transition-state theory on r2SCAN+rVV10 gives the reaction C2H5S2* → C2H4S + S* + H* at a full inhibitor layer of 1,2-ethanedithiol (bound by ethanedithiol + OH* → C2H5S2* + H2O; 3.3 per nm²) on OH-terminated amorphous HfO2 (6.7 OH nm⁻²) (1.19 nm² cell) (remark: this method missed its lab check on layers' densities and losses; one patch of a glass that a learned potential made; the loss may only thin the layer; with estimated vibrations) a log₁₀ of the net reaction rate per surface site (s⁻¹) at 150 °C, side reactions ignored of -11.8, a log₁₀ of the net reaction rate per surface site (s⁻¹) at 250 °C, side reactions ignored of -7.0, a log₁₀ of the net reaction rate per surface site (s⁻¹) at 350 °C, side reactions ignored of -3.7 and a log₁₀ of the net reaction rate per surface site (s⁻¹) at 450 °C, side reactions ignored of -1.3.

RPBE//r2SCAN+rVV10 predicts that the reaction C2H3O2* → CH3* + CO2 at a full inhibitor layer of acetic acid (bound by AcOH + OH* → C2H3O2* + H2O; 3.8 per nm²) on OH-terminated disordered RuO2 layer on Ru(0001) at 3.8 OH/nm², modelling native ruthenium oxide (1.57 nm² cell) (remark: r2SCAN+rVV10 missed its lab check on layers' densities and losses; its electronic state is in doubt; one patch of a glass that a learned potential made) has an E_rxn, adsorbed final state of 0.59 eV, a reaction energy with products at infinite separation of 0.42 eV and an energy of desorption of the volatile product of -0.18 eV.

HSE06-D3(BJ)//r2SCAN+rVV10 predicts that the reaction Ru(C5H5)* + H2 → RuH(C5H5)* + H* (with that H on an atom that held the fragment) on amorphous TiO2 with 4.1 OH per nm², carrying the product of O-H* + RuCp2 → O-Ru(C5H5)* + CpH (1.46 nm² cell) (remark: not checked against measurements; one patch of a glass that a learned potential made; the path runs on past a lower product) has an E(adsorbed products) − E(separated reactants) of 0.20 eV.

transition-state theory on HSE06-D3(BJ)//r2SCAN+rVV10 predicts that the reaction O-H* + Ru(tmm)(CO)3 → O-Ru(CO)3(tmm·H)* (Ru(tmm)(CO)3 = tricarbonyl(trimethylenemethane)ruthenium) on hydroxylated rutile SnO2(110), with 4.7 terminal OH and 4.7 bridging OH per nm² (1.29 nm² cell, gas at 10 Pa) (remark: r2SCAN+rVV10 missed its lab check on sticking probabilities; a lower path may exist; other bonds change too; sensitive to the slab's thickness) has an Arrhenius activation energy at 250 °C, relative to the adsorbed state of 1.15 eV, a log10 of the surface reaction rate constant relative to the adsorbed state, k in s⁻¹, T = 250 °C of 1.1, a log10(k_rev/s⁻¹) at 250 °C of 4.9 and a base-10 logarithm of the per-site forward rate in s⁻¹ at 250 °C, assuming no reverse reaction of -6.9.

transition-state theory on rev-vdW-DF2//r2SCAN+rVV10 gives the reaction Si(nPr)(OMe)3 → Si(nPr)(OMe)2* + OMe* (with one of the surface's OH pulled off it and onto the Si; Si(nPr)(OMe)3 = trimethoxy(propyl)silane) on hydroxylated ZrO2(-111) in the monoclinic phase, with 4.5 bridging OH/nm² (1.33 nm² cell, gas at 10 Pa) (remark: this method missed its lab check on sticking probabilities; a higher saddle may lie on the way; includes a rearrangement of the surface; the product can fall back, so it assumes a further step that takes 1 s; with estimated vibrations) a log₁₀ of the net reaction rate per surface site (s⁻¹) at 150 °C, side reactions ignored of -4.0, a log₁₀ of the net reaction rate per surface site (s⁻¹) at 250 °C, side reactions ignored of -5.9, a log₁₀ of the net reaction rate per surface site (s⁻¹) at 350 °C, side reactions ignored of -8.1 and a log₁₀ of the net reaction rate per surface site (s⁻¹) at 450 °C, side reactions ignored of -9.7.

transition-state theory on rev-vdW-DF2//r2SCAN+rVV10 gives the reaction CoCp(CO)2 → Co(CO)2* + C5H5* (CoCp(CO)2 = dicarbonyl(cyclopentadienyl)cobalt) at a full inhibitor layer of aniline (bound by aniline → C6H6N* + ½ H2; 2.0 per nm²), less one molecule per cell, on clean (0001) facet of Co (1.47 nm² cell, gas at 10 Pa) (remark: not checked against measurements; from a constrained structure, not a true saddle; other bonds change too; with estimated vibrations) a log10 of the surface reaction rate constant relative to the adsorbed state, k in s⁻¹, T = 250 °C of -0.2.

transition-state theory on r2SCAN+rVV10 predicts that triisobutylaluminium adsorbed on a full inhibitor layer of aniline (bound by aniline → C6H6N* + ½ H2; 2.6 per nm²), less one molecule per cell, on clean (110) facet of Mo (1.54 nm² cell) (remark: not checked against measurements; with estimated vibrations) has an Ea(molecular desorption, 250 °C) in the Arrhenius rate law of 1.78 eV, a log10 of the prefactor of molecular desorption in s⁻¹ at 250 °C of 19.4, a log10 of the molecular desorption rate constant in s⁻¹ at 150 °C of -1.8, a log10 of the molecular desorption rate constant in s⁻¹ at 250 °C of 2.3 and a log10 of the molecular desorption rate constant in s⁻¹ at 350 °C of 5.0.

rev-vdW-DF2//r2SCAN+rVV10 predicts that the reaction O-H* + Ru(PhEt)(Et-chd) → O-Ru(PhEt)(Et-chd·H)* (Ru(PhEt)(Et-chd) = (1-ethyl-1,4-cyclohexadiene)(ethylbenzene)ruthenium) on amorphous InGaZnO4 with 6.9 OH per nm² (1.16 nm² cell) (remark: r2SCAN+rVV10 missed its lab check on barriers; a lower path may exist; crowded by its periodic images; one patch of a glass that a learned potential made; the slab has a lower form) has an activation energy Ea referenced to the adsorbed state of 1.11 eV and a ΔETS (vs. separated reactants) of 0.08 eV.

transition-state theory on optB88-vdW//r2SCAN+rVV10 predicts that the reaction MoO2Cl2 → MoO2Cl* + Cl* at a full inhibitor layer of (dimethylamino)trimethylsilane (bound by SiMe3(NMe2) → SiC5H14N* + ½ H2; 2.2 per nm²) on clean (10-10) facet of Ru (0.92 nm² cell, gas at 10 Pa) (remark: not checked against measurements; its electronic state is in doubt; r2SCAN+rVV10's magnetism here may be an artefact; the product can fall back, so it assumes a further step that takes 1 s; with estimated vibrations) has a log₁₀ of the net reaction rate per surface site (s⁻¹) at 250 °C, side reactions ignored of 0.8, a log₁₀ of the net reaction rate per surface site (s⁻¹) at 400 °C, side reactions ignored of 0.6 and a log₁₀ of the net reaction rate per surface site (s⁻¹) at 550 °C, side reactions ignored of 0.5.

rev-vdW-DF2//r2SCAN+rVV10 gives the reaction [C4H9S]* + Ru(tmm)(CO)3 → [C4H9S]Ru(tmm)(CO)2* + CO (Ru(tmm)(CO)3 = tricarbonyl(trimethylenemethane)ruthenium) at a full inhibitor layer of butanethiol (bound by BuSH + NH2* → C4H9S* + NH3; 3.4 per nm²) on NH2- and H-passivated Si(100)-(2×1) with one of each on every dimer and the NH2 groups lined up on a single side of the row (1.18 nm² cell) (remark: not checked against measurements; a spectator ligand has slipped on or left its metal; an unconfirmed saddle) a ΔETS (vs. separated reactants) of 1.73 eV and an activation energy Ea referenced to the adsorbed state of 2.14 eV.

transition-state theory on optB88-vdW//r2SCAN+rVV10 gives the reaction Ru(EtCp)2 → Ru(EtCp)* + EtCp* (with further changes of bonds; Ru(EtCp)2 = bis(ethylcyclopentadienyl)ruthenium) on Ge(100)-(2×1), with one H on each dimer atom (1.28 nm² cell, gas at 10 Pa) (remark: r2SCAN+rVV10 missed its lab check on sticking probabilities; a lower path may exist; other bonds change too; with estimated vibrations) a log₁₀ of the net reaction rate per surface site (s⁻¹) at 150 °C, side reactions ignored of -25.4, a log₁₀ of the net reaction rate per surface site (s⁻¹) at 250 °C, side reactions ignored of -20.5, a log₁₀ of the net reaction rate per surface site (s⁻¹) at 350 °C, side reactions ignored of -17.2 and a log₁₀ of the net reaction rate per surface site (s⁻¹) at 450 °C, side reactions ignored of -14.7.

rev-vdW-DF2//r2SCAN+rVV10 predicts that bis(hexafluoroacetylacetonato)copper adsorbed on a full inhibitor layer of butanethiol (bound by BuSH → C4H9S* + ½ H2; 6.1 per nm²) on clean (111) facet of Cu (1.48 nm² cell) (remark: not checked against measurements) has a molecular adsorption energy (negative if bound) of -1.08 eV.

transition-state theory on rev-vdW-DF2//r2SCAN+rVV10 predicts that tetrakis(dimethylamido)hafnium adsorbed on a full inhibitor layer of (dimethylamino)trimethylsilane (bound by SiMe3(NMe2) + H* → SiC3H9* + C2H7N; 2.5 per nm²), less one molecule per cell, on amorphous Si2N2O with 1.7 NH2, 3.4 OH and 3.4 NH per nm² (1.18 nm² cell, gas at 10 Pa) (remark: not checked against measurements; one patch of a glass that a learned potential made; the slab has a lower form; with estimated vibrations) has a log₁₀ of the equilibrium fractional surface coverage of the undissociated molecule at 250 °C, reactions excluded of -8.9.

rev-vdW-DF2//r2SCAN+rVV10 gives the reaction [C6H5O]* + Hf(NMe2)4 → NMe2* + [C6H5O]Hf(NMe2)3* (Hf(NMe2)4 = tetrakis(dimethylamido)hafnium) at a full inhibitor layer of phenol (bound by phenol → C6H5O* + ½ H2; 2.7 per nm²) on bare W(110) (1.48 nm² cell) (remark: not checked against measurements) an E(adsorbed products) − E(separated reactants) of -0.15 eV.

r2SCAN+rVV10 gives the reaction Mo(C6H6)2 → Mo(C6H6)* + C6H6 on a-MoO3 with 4.1 OH/nm² (Mo native oxide model) (1.46 nm² cell) (remark: this method missed its lab check on barriers; a higher saddle may lie on the way; a lower path may exist; a structure isn't fully relaxed; from a constrained structure, not a true saddle; its electronic state is in doubt; one patch of a glass that a learned potential made; other bonds change too; the path was followed in a higher electronic state) a ΔETS (vs. separated reactants) of -1.15 eV.

transition-state theory on r2SCAN+rVV10 predicts that the reaction MoCl5 → MoCl4* + Cl* at a full inhibitor layer of trimethoxy(propyl)silane (bound by Si(nPr)(OMe)3 + H* → SiC5H13O2* + CH4O; 1.6 per nm²), less one molecule per cell, on OH-terminated amorphous Ta2O5 (4.7 OH nm⁻²) (1.27 nm² cell, gas at 10 Pa) (remark: not checked against measurements; from a constrained structure, not a true saddle; in the adsorbed product the ligand only bridges to the surface; no saddle was found; one patch of a glass that a learned potential made; the product can fall back, so it assumes a further step that takes 1 s; the slab has a lower form; with estimated vibrations) has a log₁₀ of the net reaction rate per surface site (s⁻¹) at 250 °C, side reactions ignored of -1.2, a log₁₀ of the net reaction rate per surface site (s⁻¹) at 400 °C, side reactions ignored of -3.8 and a log₁₀ of the net reaction rate per surface site (s⁻¹) at 550 °C, side reactions ignored of -5.5.

r2SCAN+rVV10 gives the reaction Ru(EtCp)2 → C14H17Ru* + H* (by C-H scission; Ru(EtCp)2 = bis(ethylcyclopentadienyl)ruthenium) at a full inhibitor layer of aniline (bound by aniline → C6H6N* + ½ H2; 4.3 per nm²), less one molecule per cell, on NiAl(110) (clean surface) (0.92 nm² cell) (remark: not checked against measurements) a ΔETS (vs. separated reactants) of 1.15 eV, an ETS(inhibited) − ETS(uninhibited), each at its best site of 1.30 eV and an E(adsorbed products) − E(separated reactants) of -0.13 eV.

r2SCAN+rVV10 predicts that H2O adsorbed on a full inhibitor layer of 3-hexyne (bound by hexyne → C6H9* + H*; 2.6 per nm²) on clean C54-TiSi2(001) (1.57 nm² cell) (remark: the slab has a lower form) has a change in the cell's dipole moment on adsorption (positive if its positive end points outward) of 0.10 e Å, a work-function shift on adsorption of -0.12 eV, a zero-point energy (ZPE) contribution to the adsorption energy of 0.09 eV and a harmonic entropy change of adsorption, ΔS_ads(250 °C, 1 bar) of -139 J/(mol K).

HSE06-D3(BJ)//r2SCAN+rVV10 gives the reaction O-H* + MoO2(acac)2 → O-MoO2(acac)* + Hacac (MoO2(acac)2 = bis(acetylacetonato)dioxomolybdenum) at a full inhibitor layer of bis(dimethylamino)dimethylsilane (bound by SiMe2(NMe2)2 + H* → SiC4H12N* + C2H7N; 1.8 per nm²) on OH-terminated amorphous Al2O3 (7.2 OH nm⁻²) (1.11 nm² cell) (remark: not checked against measurements; one patch of a glass that a learned potential made; the slab has a lower form) an E(adsorbed products) − E(separated reactants) of -1.39 eV and a reaction energy between isolated reactants and isolated products of -0.81 eV.

transition-state theory on r2SCAN+rVV10 gives the reaction Mo(CO)6 → Mo(CO)5* + CO* at a full inhibitor layer of bis(dimethylamino)dimethylsilane (bound by SiMe2(NMe2)2 → SiC4H12N* + C2H6N*; 1.1 per nm²) on TiN(100) (clean surface) (1.78 nm² cell, gas at 10 Pa) (remark: not checked against measurements; no saddle was found; the product can fall back, so it assumes a further step that takes 1 s; the products lie above the transition state; with estimated vibrations) a log₁₀ of the net reaction rate per surface site (s⁻¹) at 150 °C, side reactions ignored of -11.3, a log₁₀ of the net reaction rate per surface site (s⁻¹) at 250 °C, side reactions ignored of -12.2 and a log₁₀ of the net reaction rate per surface site (s⁻¹) at 350 °C, side reactions ignored of -12.7.

r2SCAN+rVV10 predicts that the reaction O-H* + Ru(EtCp)2 → O-Ru(EtCp)* + EtCpH (Ru(EtCp)2 = bis(ethylcyclopentadienyl)ruthenium) at a full inhibitor layer of 3-hexyne (bound by hexyne + H* → C6H11*; 2.8 per nm²), less one molecule per cell, on wurtzite CoO(0001) with 5.7 bridging OH per nm² (a model of cobalt's native oxide) (1.40 nm² cell) has a net Bader charge of the reacting H atom at the TS of 0.40 e, a net Bader charge of the reacting Ru atom at the TS of 0.83 e and a net Bader charge of the reacting C atom at the TS of -0.21 e.

transition-state theory on optB88-vdW//r2SCAN+rVV10 predicts that tetrakis(ethylmethylamido)hafnium adsorbed on SiO2(101) (α-cristobalite, 4.9 single SiOH/nm²) (1.63 nm² cell, gas at 10 Pa) (remark: not checked against measurements) has a log₁₀ of the equilibrium fractional surface coverage of the undissociated molecule at 250 °C, reactions excluded of -2.9.

r2SCAN+rVV10 gives MoCl5 adsorbed on GaN(0001) with 75% of the surface Ga atoms bearing OH and 25% bearing H2O (1.05 nm² cell) (remark: not checked against measurements; a lower, reacted state exists; includes a surface proton's move; the polar slab has an unscreened field; the slab has a lower form) a molecular adsorption energy (negative if bound) of -1.94 eV.

rev-vdW-DF2//r2SCAN+rVV10 gives the reaction [C7H5O2]* + Hf(NMe2)4 → NMe2* + [C7H5O2]Hf(NMe2)3 (Hf(NMe2)4 = tetrakis(dimethylamido)hafnium) at a full inhibitor layer of benzoic acid (bound by PhCOOH + NH2* → C7H5O2* + NH3; 4.3 per nm²) on amorphous Si3N4 with 4.3 NH2 and 4.3 NH per nm² (1.16 nm² cell) (remark: not checked against measurements; from a constrained structure, not a true saddle; its edge-sharing tetrahedra may be unusually reactive; one patch of a glass that a learned potential made; the slab has a lower form) a ΔETS (vs. separated reactants) of 9.30 eV and an activation energy Ea referenced to the adsorbed state of 9.97 eV.

rev-vdW-DF2//r2SCAN+rVV10 predicts that the reaction [C6H5N]H* + MoO2Cl2 → [C6H5N]MoOCl2(OH)* at a full inhibitor layer of aniline (bound by aniline → C6H6N* + H*; 3.6 per nm²) on bare CoSi2(111), ending in a Si-Co-Si trilayer (1.10 nm² cell) (remark: not checked against measurements) has an E(adsorbed products) − E(separated reactants) of -0.25 eV.

transition-state theory on optB88-vdW//r2SCAN+rVV10 gives the reaction O-H* + MoCl5 → O-MoCl4* + HCl at a full inhibitor layer of aniline (bound by aniline + OH* → C6H6N* + H2O; 3.3 per nm²) on OH-terminated hexagonal La2O3(0001) at a coverage of 10.0 OH nm⁻² (1.20 nm² cell, gas at 10 Pa) (remark: not checked against measurements; a surface atom is drawn up, over an unknown barrier; from a constrained structure, not a true saddle; other bonds change too; the adsorbed precursor is ionized, so this holds only at about one per cell; the reference layer relaxed to a lower form; the slab has a lower form; the surface has many forms, and lower ones may exist; the true top may be higher; with estimated vibrations) a log₁₀ of the net reaction rate per surface site (s⁻¹) at 250 °C, side reactions ignored of -3.8, a log₁₀ of the net reaction rate per surface site (s⁻¹) at 400 °C, side reactions ignored of -3.3 and a log₁₀ of the net reaction rate per surface site (s⁻¹) at 550 °C, side reactions ignored of -3.0.

transition-state theory on optB88-vdW//r2SCAN+rVV10 (no better than guessing on published processes) gives the initial uptake of MoOCl4 with no inhibitor on clean (10-10) surface of ruthenium in comparison with amorphous SiO2 bearing 4.1 OH per square nanometer (precursor at 10 Pa) (remark: r2SCAN+rVV10 missed its lab check on sticking probabilities; first steps on ideal surfaces, not a film's selectivity; one patch of a glass that a learned potential made; the slab has a lower form; this approach missed its lab check on selectivity; uptake on Ru(10-10) may be too high) a base-10 logarithm of the uptake rate on Ru(10-10) relative to SiO2 at 250 °C of 1.1, a base-10 logarithm of the uptake rate on Ru(10-10) relative to SiO2 at 400 °C of 1.9 and a base-10 logarithm of the uptake rate on Ru(10-10) relative to SiO2 at 550 °C of 2.4.